At the r2SCAN level, InAl<sub>4</sub>Sb<sub>4</sub>As (I-4, no. 82) shows an electron effective mass of 0.30 m0.
At the PBEsol level, IrN2 (P21/c) (-1% uniaxial strain along [010]) shows an electron effective mass of 1.39 m0.
At the LDA level, Se<sub>2</sub>S (P2<sub>1</sub>, no. 4) (at a pressure of 8 GPa) shows an electron effective mass of 0.37 m0.
At the PBEsol level, kyanite (Al<sub>2</sub>SiO<sub>5</sub>) ((100) plane strained biaxially by -2.4%) shows an electron effective mass of 0.41 m0.
At the WC level, vacancy-ordered double perovskite cesium hexachloroplatinate (Fm-3m) (+1.6% uniaxial strain parallel to [110]) (remark: doubtful) shows an electron effective mass of 0.85 m0.
At the LAK level, B7N2P5 (I-4m2) shows an electron effective mass of 0.34 m0.
At the r²SCAN+D3(BJ) level, C8H20AuF6N4P (C2/m) (at 4 GPa) (remark: doubtful) shows an electron effective mass of 1.56 m0.
At the TPSS level, LiCuZnHfS<sub>4</sub> (P222, no. 16) shows an electron effective mass of 0.51 m0.
According to HLE17, Hf2S3Se (Cm) has an electron effective mass of 1.08 m0.
According to TASK, Hf<sub>2</sub>SnS<sub>3</sub>Se<sub>3</sub> (P3m1, no. 156) has an electron effective mass of 0.55 m0.
According to PBEsol, AcInOSe<sub>2</sub> (P4/nmm, no. 129) (keeping the AcInOS<sub>2</sub> lattice) (remark: doubtful: the gap is so narrow that the bands may be inverted) has an electron effective mass of 0.88 m0.
According to r2SCAN, AgCuAl<sub>2</sub>S<sub>4</sub> (I-42m, no. 121) (at a pressure of 5 GPa) has an electron effective mass of 0.26 m0.
At the LDA level, TiMo<sub>2</sub>S<sub>8</sub> (P-3m1, no. 164) (remark: doubtful: the gap is so narrow that the bands may be inverted) shows an electron effective mass of 1.66 m0.
At the mBJ level, YGaN<sub>2</sub> (P3m1, no. 156) (at a pressure of 3 GPa) shows an electron effective mass of 0.24 m0.
At the GAM level, orthorhombic SnSe (Pnma, no. 62) shows an electron effective mass of 0.20 m0.
At the r²SCAN+D3(BJ) level, C9H7N5 (P-1) (at 1.5 GPa) shows an electron effective mass of 2.45 m0.
At the mBJ level, InAl<sub>3</sub>BN<sub>5</sub> (R3m, no. 160) shows an electron effective mass of 0.44 m0.
According to HSE06, MgBeSi<sub>2</sub>As<sub>4</sub> (I-4, no. 82) ((001) plane strained biaxially by -3%) has an electron effective mass of 0.31 m0.
According to r2SCAN, Tl<sub>2</sub>SeCl<sub>4</sub>Br<sub>2</sub> (I4/mmm, no. 139) ((001) plane strained biaxially by -1.5%) has an electron effective mass of 0.50 m0.
According to r2SCAN, Sc2InAl2N5 (P-1) has an electron effective mass of 0.67 m0.
At the r²SCAN+D3(BJ) level, C<sub>6</sub>H<sub>4</sub>INO<sub>2</sub> (P-1, no. 2) (at a pressure of 1.5 GPa) shows an electron effective mass of 2.82 m0.
At the HSE06 level, Cs<sub>2</sub>HfBr<sub>5</sub>I (I4mm, no. 107) ((110) plane strained biaxially by +1%) (remark: doubtful) shows an electron effective mass of 1.56 m0.
According to r²SCAN+rVV10, SiH4 (I-43m) (-2.4% biaxial strain in the (111) plane, other dimensions held) (remark: doubtful) has an electron effective mass of 0.78 m0.
According to r2SCAN, monoclinic CaGe<sub>2</sub>O<sub>5</sub> ((100) plane strained biaxially by -1.2%) has an electron effective mass of 0.36 m0.